DFT results

Calculations on α-Pt2Si (101) on fcc Cu (100), lattice match 4 with r²SCAN+rVV10 yield a work of separation of 2.90 J/m^2, a closest atomic contact across the interface of 2.41 Å and a contact potential difference V_CPD of 0.319 eV.
With r²SCAN+rVV10, we obtain for fluorite-type PrH2 (111) on chalcopyrite CaGeN2 (110) (remark: this method failed a lab check: work of separation) a work of separation of 1.57 J/m^2.
With r2SCAN, we obtain for Th in Fm-3m, No. 225 a K0 of 56 GPa. Experiment gives it a bulk modulus of 54 GPa (fcc).
With r²SCAN+rVV10, we obtain for tetragonal CoSn2 (101) on orthorhombic PtO2 (110) a closest atomic contact across the interface of 1.90 Å and an interface dipole barrier of -2.88 eV.
Calculations on Ca2YO3 in Immm, No. 71 (partner: Mg(0001), face: (0 1 0)) with a learned potential, on a structure that it relaxed and DFT didn't yield a work of adhesion to Mg(0001) from a machine-learning potential (structure relaxed with the potential, not with DFT) of 1.32 J/m^2.
Calculations on tetragonal Cu2ZnSiTe4 (001) on tetragonal AlInAs2 (100) [zincblende (110)], lattice match 3 with r²SCAN+rVV10 yield a work of separation of 0.473 J/m^2, a closest atomic contact across the interface of 2.33 Å and an interface dipole barrier of 0.114 eV.
With r²SCAN+rVV10, we obtain for F-43m TiCoSb(100) on P4/nmm CaHCl(001) a work of separation of 0.507 J/m^2, a closest atomic contact across the interface of 2.30 Å and an interface dipole barrier of 0.486 eV.
With r²SCAN+rVV10, we obtain for an Y (0001) contact to ML ZrSe3 (remark: the sheet didn't stay whole) an unrelaxed work of adhesion of 5.28 J/m^2, an interfacial spacing of 1.98 Å, a WF of the contact of 3.36 eV and a vacuum level with the sheet relative to that without it of 1.93 eV.
With r²SCAN+rVV10 with HSE06 band edges, we obtain for P6/mmm SrAg5(0001) on P63/mmc GaSe(0001) (remark: this method failed a lab check: a barrier's change between two metals on one substrate) a Schottky barrier height for electrons of 0.258 eV and a Schottky barrier height for holes of 1.54 eV.
Calculations on tetragonal Cr5B3 (001) on fcc Cu (100), lattice match 2 with r²SCAN+rVV10 yield a work of separation of 4.76 J/m^2, a closest atomic contact across the interface of 2.17 Å and a contact potential difference V_CPD of 0.221 eV.
Calculations on Cu (111)/TiO2 (001) (anatase type) with r²SCAN+rVV10 (remark: this method failed a lab check: a work of adhesion's change between two substrates) yield a work of separation of 1.11 J/m^2, a work of adhesion (lesser of the work of separation and twice the metal surface energy) of 1.11 J/m^2 and a Young contact angle θY of 114 deg.
With r²SCAN+rVV10, we obtain for P-62m Pd2Si(10-10) on Cmcm ZrSi2(001), fit 3 a work of separation of 2.94 J/m^2, a closest atomic contact across the interface of 2.32 Å and a contact potential difference V_CPD of 0.238 eV.
With r²SCAN+rVV10, we obtain for cubic CoSi (111) on hexagonal GaN (10-10) a closest atomic contact across the interface of 1.72 Å and an interface dipole barrier of 0.173 eV.
Calculations on cubic MgS (100)/cubic RuS2 (100) with r²SCAN+rVV10 with HSE06 band edges yield a valence-band offset (MgS minus RuS2) of -0.665 eV and a conduction-band offset (MgS minus RuS2) of 1.42 eV.
With dielectric-dependent PBE0, we obtain for the GaN/Al0.5Y0.5O1.09N0.27 interface (remark: a learned potential made the glass) a calculated energy gap of the insulator of 4.89 eV.
With r²SCAN+rVV10, we obtain for rhombohedral SrSn2As2 (0001) on hexagonal Mg (0001) a work of separation of 0.512 J/m^2, a closest atomic contact across the interface of 2.98 Å and a contact potential difference V_CPD of -0.191 eV.